{"formula": "Zn2AuAg2Cu2", "sg": "C2/m", "xc": "r²SCAN", "bulk elastic modulus [GPa]": 124}